Within r2SCAN, CuAu5In2 (Pbam) is found to have an average Bader volume of Cu of 11.8 Å3, an average Bader volume of Au of 20.0 Å3 and an average Bader volume of In of 15.5 Å3.
NdScGe (I4/mmm, No. 139) was studied in r2SCAN, where its 4p-projected electron count per Ge site in the occupied bands equals 3.3 and its occupied Ge 4p band centre relative to E$_F$ equals -2.05 eV.
Within r2SCAN, VRu$_2$Zn (Fm$\bar{3}$m, No. 225) is found to have a CIELAB lightness of 85, a CIELAB a* of 2, a CIE b* of -4 and a metric chroma C*$_{ab}$ of 4.
Pd$_3$Bi$_2$Sb$_2$ (C2/m, No. 12) was studied in r2SCAN, where its intensity reflection coefficient at 450 nm equals 60 %, its intensity reflection coefficient at 550 nm equals 67 %, its intensity reflection coefficient at 633 nm equals 68 % and its intensity reflection coefficient at 650 nm equals 68 %.